DFT results

Task: estimate the DFT (r2SCAN) result for Sc5InN6 (space group P2/m).
Answer: conduction-band effective mass 0.32 m0

Task: estimate the GLLB-SC result for Be$_{4}$CdS$_{5}$ (space group P3m1).
Answer: conduction-band effective mass 0.98 m0

Q: What does DFT-PBEsol give for PbHgZn2Te2Se2 (space group P1)?
A: The conduction-band effective mass is 0.24 m0.

Task: estimate the HSE06+D3(BJ) result for C18H8N4O2 (space group C2/m) (remark: doubtful).
Answer: conduction-band effective mass 1.39 m0

Task: estimate the DFT (r2SCAN) result for SrNiO$_{3}$ (space group P6$_{3}$mc) (ε$_{biax}$ = -2.25% in the (11$\bar{2}$0) plane) (remark: doubtful).
Answer: conduction-band effective mass 1.37 m0

Task: estimate the DFT (LDA) result for BaPb$_{2}$Te$_{3}$ (space group P$\bar{3}$m1) (ε$_{biax}$ = -1% in the (0001) plane).
Answer: conduction-band effective mass 0.17 m0

Task: estimate the hybrid DFT (HSE06) result for ZrTi$_{2}$Pt$_{3}$Si$_{3}$ (space group P3m1) (ε$_{biax}$ = +2% in the (0001) plane, all other strains zero).
Answer: conduction-band effective mass 1.45 m0

Task: estimate the WC result for TlScF$_{6}$ (space group R$\bar{3}$).
Answer: conduction-band effective mass 0.87 m0

Q: What does DFT (r2SCAN) give for PbZrTi$_{2}$O$_{7}$ (space group P2$_{1}$/m)?
A: The conduction-band effective mass is 4.51 m0.

Q: What does TASK give for Rb$_{2}$Li$_{2}$ZrS$_{4}$ (space group C222)?
A: The conduction-band effective mass is 1.96 m0.

Task: estimate the rev-vdW-DF2 result for InAlO3 (space group R3c) (-1% biaxial strain in the (0001) plane).
Answer: conduction-band effective mass 0.31 m0

Q: What does r²SCAN+rVV10 give for pyrite-type SiN$_{2}$ (uniaxially strained by -1.2% along [001])?
A: The conduction-band effective mass is 0.64 m0.

Task: estimate the DFT (r2SCAN) result for Pb$_{2}$MoWO$_{8}$ (space group I$\bar{4}$) (keeping the Ba$_{2}$MoWO$_{8}$ lattice).
Answer: conduction-band effective mass 1.17 m0

Q: What does r²SCAN+D3(BJ) give for HfZrSeO$_{5}$ (space group Pm) (uniaxial ε_[010] = -1.5%, ε$_{⊥}$ = 0)?
A: The conduction-band effective mass is 0.54 m0.

Task: estimate the TASK result for RaSb2O6 (space group P-31m).
Answer: conduction-band effective mass 0.50 m0

Q: What does SCAN give for InAl4As4Sb (space group R3m) (-0.5% biaxial strain in the (0001) plane)?
A: The conduction-band effective mass is 0.10 m0.

Q: What does PBEsol+D3(BJ) give for C$_{2}$H$_{6}$Hg (space group P2$_{1}$/c)?
A: The conduction-band effective mass is 0.84 m0.

Q: What does DFT-PBEsol give for CsGeSbBr$_{6}$ (space group P312)?
A: The conduction-band effective mass is 0.62 m0.

Task: estimate the optB88-vdW result for α-PbO2-type SnO2 (space group Pbcn).
Answer: conduction-band effective mass 0.16 m0
Measurements on SnO2 (P42/mnm) find an electron mass of 0.3 m_e (density-of-states).

Task: estimate the DFT (LDA) result for Cs$_{3}$ClBr$_{2}$ (space group P$\bar{3}$m1).
Answer: conduction-band effective mass 0.34 m0

Q: What does DFT (r2SCAN) give for Mg2PbCl6 (space group P-31m) (+3% biaxial strain in the (0001) plane)?
A: The conduction-band effective mass is 0.89 m0.

Q: What does DFT (r2SCAN) give for LiZrIrSi (space group F$\bar{4}$3m)?
A: The conduction-band effective mass is 0.44 m0.

Task: estimate the LAK result for GaBr$_{2}$ (space group C2/m) (P = 6 GPa).
Answer: conduction-band effective mass 0.36 m0

Q: What does DFT-PBEsol give for higher manganese silicide Mn$_{4}$Si$_{7}$ (uniaxially strained by -1.6% along [001]) (remark: doubtful)?
A: The conduction-band effective mass is 5.06 m0.